The reaction O-H* + Ru(chd)(CO)3 → O-Ru(CO)3(chd·H)* (Ru(chd)(CO)3 = tricarbonyl(1,3-cyclohexadiene)ruthenium) at a full inhibitor layer of butylphosphonic acid (bound by BuPO3H2 + OH* → PC4H10O3* + H2O; 3.4 per nm²) on amorphous SiO2 with 4.1 OH per nm² (1.45 nm² cell, gas at 10 Pa) was studied in transition-state theory on r2SCAN+rVV10 (remark: not checked against measurements; from a constrained structure, not a true saddle; one patch of a glass that a learned potential made; the final products' energy is unknown; the slab has a lower form; with estimated vibrations), where its common logarithm of the net per-site reaction rate in s⁻¹ at 150 °C, competition from other reactions ignored equals -55.6, its common logarithm of the net per-site reaction rate in s⁻¹ at 250 °C, competition from other reactions ignored equals -45.3 and its common logarithm of the net per-site reaction rate in s⁻¹ at 350 °C, competition from other reactions ignored equals -38.3.